Simulation summary

Task: estimate the r²SCAN+rVV10 result for ordered CdTe0.75S0.25 (Pmm2).
Answer: formation energy from the elements -0.6 eV atom⁻¹